When the reaction Ta(CH3C(CH2)(CH3)N)(N(CH3)2)3* → Ta(N(CH3)2)3* + CH3C(CH2)(CH3)N* on N-terminated ε-TaN(10-11) is calculated with rev-vdW-DF2 (remark: this method puts whole depositions too far uphill), the ΔE_rxn (species adsorbed separately) is -1.23 eV.
We ran r2SCAN+rVV10//rev-vdW-DF2 on the reaction SiH3Cl* → SiH3* + Cl* on Co/Si-terminated CoSi(100) precovered with 1.9 (Cp) per nm² (in-plane cell area 1.56 nm²) (remark: not checked against measurements; it may split as it lands; the slab's lower magnetic state isn't used) and found that its ΔE_rxn (species adsorbed separately) is -0.14 eV.
We ran rev-vdW-DF2 on Si3H8(ads) → SiH3SiHSiH3(ads) + H(ads) on Si-terminated PtSi(011), axes b < a < c, at an Cl precoverage of 6.3 nm⁻² (in-plane cell area 1.58 nm²) (remark: not checked against measurements; the surface itself rearranges) and found that its ΔE_rxn (species adsorbed separately) is 0.16 eV.
When the reaction GeH3(g) + H* → GeH4(g) (abstraction by a radical) at a surface Ge atom on H-covered Ge(110) (A = 1.36 nm² per surface cell) is calculated with HSE06-D3(BJ)//r2SCAN+rVV10 with a CCSD(T) cluster correction (remark: not checked against measurements), the energy of the separated products relative to the separated reactants is -0.57 eV, the reaction energy to the adsorbed product state, referenced to the separated reactants, before desorption is -0.78 eV and the product desorption energy is 0.21 eV.
When the bond-breaking step NH3* → NH2* + H* on chlorine-precovered molybdenum (321), 7.2 Cl nm⁻² (in-plane cell area 1.11 nm²) is calculated with RPBE//rev-vdW-DF2 (remark: not checked against measurements), the ΔE_rxn (species adsorbed separately) is -0.39 eV.
When the surface step CH3N(CH2)CH2* → CH2NCH2* + CH3* on aluminum/copper-terminated η2-CuAl(001), cell axes b < c < a is calculated with optB88-vdW//rev-vdW-DF2 (remark: not checked against measurements), the ΔE_rxn (species adsorbed separately) is -0.36 eV.
We ran RPBE//rev-vdW-DF2 on the reaction Hf(N(CH3)2)2(NH3)* → Hf(HN(CH3)2)(N(CH3)2)(NH2)* on Hf/N-terminated HfN(100) (remark: this method puts whole depositions too far uphill) and found that its ΔE_rxn (species adsorbed separately) is -0.30 eV.
When the reaction O3* → O2* + O* on Rh(211) precovered with 2.8 CH2CHCH2 per nm² (1.07 nm² cell) is calculated with RPBE//rev-vdW-DF2 (remark: not checked against measurements; an adsorbed state may be short-lived; it may split as it lands; the layer rearranges into a higher form than its reference, and a lower one may exist), the ΔE_rxn (species adsorbed separately) is -2.24 eV.
When the reaction H2O* + I* → HI* + OH* on Mo/Si-terminated tetragonal MoSi2(110) is calculated with rev-vdW-DF2 (remark: not checked against measurements), the ΔE_rxn (species adsorbed separately) is 0.81 eV.
When the reaction Si-O + HCl → Si-Cl + H-O of one molecule with one Si-O bond in amorphous phase of Al2SiO5 (lowest obtained in a survey of bonds of the same type) is calculated with rev-vdW-DF2 on r2SCAN+rVV10 geometries (remark: the same calculation in r2SCAN+rVV10 missed its lab check on reaction energies; a learned potential made the glass; the search is unsure in glasses with a metal), the reaction energy relative to the gas-phase molecule and the pristine glass (negative = exothermic) is 0.20 eV.
We ran HSE06-D3(BJ)//r2SCAN+rVV10 on the etch step (*Si)2(*SiH)Si• + Cl2(g) → (*Si)2(*SiH)SiCl + Cl(g) (the dangling bond taking Cl from Cl2) on Si(100)-(2×1), with one H on each dimer atom (1.18 nm² cell) (remark: not checked against measurements; other bonds change too; without the halogen atom's spin-orbit coupling) and found that its ΔE_rxn with reactants and products at infinite separation is -1.65 eV and its E(adsorbed products) − E(separated reactants) is -3.55 eV.
When the reaction Ni(tmeda)Cl2* → NiCl2* + tmeda* on Al-terminated NiAl(100) (tmeda: tetramethylethylenediamine) is calculated with optB88-vdW//rev-vdW-DF2 (remark: this method puts whole depositions too far uphill), the ΔE_rxn (species adsorbed separately) is 0.05 eV.
When SiF2I* → SiF2* + I* on the Si-terminated Mo5Si3(110) surface is calculated with RPBE//rev-vdW-DF2 (remark: not checked against measurements), the ΔE_rxn (species adsorbed separately) is -0.98 eV.
We ran RPBE//rev-vdW-DF2 on the reaction Zr(CH3O)(MeCp)2(CH3)* → Zr(cyclo[C(CH3)CHCCHCH])(CH3O)(MeCp)(CH3)* + H* on Al-terminated D023-ZrAl3(110) (remark: this method puts whole depositions too far uphill) and found that its ΔE_rxn (species adsorbed separately) is -0.30 eV.
When the bond-breaking step CF3CHO* → CF3CO* + H* on nitrogen-precovered iridium (111), 3.9 N nm⁻² (in-plane cell area 1.03 nm²) is calculated with RPBE//rev-vdW-DF2 (remark: not checked against measurements), the ΔE_rxn (species adsorbed separately) is -0.56 eV.
When the reaction Al(acac)(CH3)* → Al(CH3)* + acac* on Al/Cu-terminated θ-CuAl2(101) (acac: acetylacetonate) is calculated with rev-vdW-DF2 (remark: this method puts whole depositions too far uphill), the ΔE_rxn (species adsorbed separately) is 0.80 eV.
We ran optB88-vdW//rev-vdW-DF2 on the reaction AlCpI2* → AlI2* + (Cp)* on Al-terminated Ni2Al3(10-11) (remark: this method puts whole depositions too far uphill; an adsorbate's ring lies on the surface, and has nearly left its metal) and found that its ΔE_rxn (species adsorbed separately) is -0.31 eV.
We ran optB88-vdW//rev-vdW-DF2 on the reaction CH3CH2I* → C2H5* + I* on Cu(111) (remark: not checked against measurements) and found that its ΔE_rxn (species adsorbed separately) is -0.62 eV.
We ran RPBE//r2SCAN+rVV10 on the reaction O-W(NtBu)2(NMe2)* + O3 → O-W(NtBu)2(NMeCH2-OOOH)* (oxidant's insertion; following O-H* + W(NtBu)2(NMe2)2 → O-W(NtBu)2(NMe2)* + HNMe2; the grafted W is bonded to one O of the surface) on α-cristobalite SiO2(101) surface with a single-silanol density of 4.9 nm⁻² (A = 1.63 nm² per surface cell) (remark: not checked against measurements) and found that its E_rxn (product vs. separated reactants) is -1.14 eV and its reaction energy at the most stable site found, from separated reactants to product is -1.54 eV.
When the ligand transfer F* + SiH2Cl2 → Cl* + SiH2FCl, which hands Cl to a top Ga atom (originally bonded to 3 F and 2 O) on fluorinated β-Ga2O3(010), with 11.6 F per nm² (1.37 nm² cell) is calculated with r2SCAN+rVV10 (remark: not checked against measurements; the ligand ends on another atom; the surface is metastable, as it has a lower form), the ΔE from the most strongly bound state found to the isolated products is 0.96 eV.
When the reaction Si-H + HBr → Si-Br + H2 of one molecule with one Si-H bond in a-Si:H with 10 at.% H (H12Si108 model) (scissile Si–H bond of 1.49 Å, picked for low TS energy, attacked Si bound to H at 1.49 Å and Si at 2.37, 2.42, 2.48 Å, leaving H bound to 1 Si) is calculated with rev-vdW-DF2 on r2SCAN+rVV10 geometries (remark: the same calculation in r2SCAN+rVV10 missed its lab check on reaction energies; a learned potential made the glass; some cells of the glass have a lower form), the reaction energy (relative to the gas-phase molecule and pristine glass, by-product in the gas phase, negative if exothermic) is -0.95 eV.
When the etch step *TiBr3 + *Br → TiBr4(g) (the Ti is an adatom, and takes Br from the terrace) on Ti(0001) with 3.4×10¹⁴ Br/cm² on its terrace (surface area of 1.19 nm² per cell) is calculated with rev-vdW-DF2//r2SCAN+rVV10 (remark: not checked against measurements; its electronic state is in doubt; r2SCAN+rVV10's magnetism here may be an artefact; the initial surface has a lower form), the ΔEr for forming the separated products is 5.78 eV and the ΔE_rxn before desorption of the products is 0.04 eV.
We ran rev-vdW-DF2 on the dissociation of adsorbed CH2 into adsorbed CH and H on the Co/Si-terminated CoSi2(110) surface (remark: not checked against measurements) and found that its ΔE_rxn (species adsorbed separately) is 0.41 eV.
We ran rev-vdW-DF2//r2SCAN+rVV10 on the reaction N-H* + NiCp2 → N-Ni(C5H5)* + CpH (first ligand exchange) on β-Si3N4(0001) with 6.0 NH2 and 6.0 NH per nm² (1.50 nm² cell) (remark: not checked against measurements; a second program differs on some of this step's energies) and found that its energy of the separated products relative to the separated reactants is 0.89 eV, its reaction energy to the adsorbed product state, referenced to the separated reactants, before desorption is 0.57 eV and its product desorption energy is 0.32 eV.